| Formula | Symmetry | Theory | Remark | Result |
|---|---|---|---|---|
| CaY2ScSe4 | P2/m, monoclinic | r2SCAN | - | main component Vzz of the EFG tensor at Ca -0.14 ×10²¹ V/m²; calcium electric field gradient (EFG) asymmetry parameter 0.18; magnitude of CQ(Ca) 0.141 MHz; highest zero-field quadrupole resonance frequency of the Ca nuclei 0.030 MHz; main component Vzz of the EFG tensor at Sc 0.18 ×10²¹ V/m²; scandium electric field gradient (EFG) asymmetry parameter 0.88 |
| CaYPt | C2/m | r2SCAN | - | density of states at the Fermi level with spin-orbit coupling 0.84 per eV per atom; binding energy per atom relative to free atoms (SOC included) 4.61 eV atom⁻¹ |
| Sr3Au2Al4 | C2/m, monoclinic | r2SCAN | - | n(Au 5d) per atom summed over filled states 9.7; normalized first moment of the occupied Au 5d projected density of states about EF -4.90 eV; n(Al 3p) per atom summed over filled states 2.7; normalized first moment of the occupied Al 3p projected density of states about EF -1.98 eV |
| RbKSnSe2S | P-1 | r2SCAN+rVV10 | - | volume per atom 33.2 A^3/atom |
| CaPdScO4 | C2/c, monoclinic | r2SCAN | With all its spins parallel, the crystal lies 111 meV per spin above this order in r2SCAN, which is far more than in the model. So its spins don't follow the model, and none of these values can be relied on | asymptotic Curie temperature -143 K |
| Cs6ICl5 | C2/m, monoclinic | r2SCAN+rVV10 | - | energy spacing of the two uppermost valence bands 0.00 eV |
| LaRh2B2N | I4/mmm, tetragonal | r2SCAN | - | main component Vzz of the EFG tensor at La -8.07 ×10²¹ V/m²; lanthanum electric field gradient (EFG) asymmetry parameter 0.00; magnitude of CQ(La) 40.2 MHz; highest zero-field quadrupole resonance frequency of the La nuclei 8.62 MHz; main component Vzz of the EFG tensor at Rh 19.2 ×10²¹ V/m²; rhodium electric field gradient (EFG) asymmetry parameter 0.00 |
| BaTeS2 | Imm2 | r2SCAN+rVV10 | - | NN Te–S separation 2.41 Å; NN Ba–S separation 3.18 Å |